DFT results

K2Ca6Si4O15 [P2/c] by r2SCAN shifted to the HSE06 gap => refractive index at long wavelengths 1.68, electronic permittivity 2.84, refractive index at 589 nm 1.70, birefringence at long wavelengths 0.007, birefringence at 589 nm 0.007, Abbe number 62
2H-chromium diselenide by r2SCAN+rVV10 shifted to the HSE06 gap => refractive index at long wavelengths 4.71, electronic permittivity 22.2, refractive index at 589 nm 3.94, birefringence at long wavelengths 2.146, birefringence at 589 nm 0.605, onset of direct absorption at 1 per μm 0.67 eV
Co3Mn3Ti2O16 [Cm] by r2SCAN+U shifted to the HSE06 gap => refractive index at long wavelengths 2.63, electronic permittivity 6.91, refractive index at 589 nm 2.87, birefringence at long wavelengths 0.182, birefringence at 589 nm 0.235, onset of direct absorption at 1 per μm 2.70 eV
K2LiGaBi2 [Ibam] by r2SCAN+rVV10 shifted to the HSE06 gap => refractive index at long wavelengths 3.26, electronic permittivity 10.6, refractive index at 589 nm 3.91, birefringence at long wavelengths 0.409, birefringence at 589 nm 0.903, onset of direct absorption at 1 per μm 1.15 eV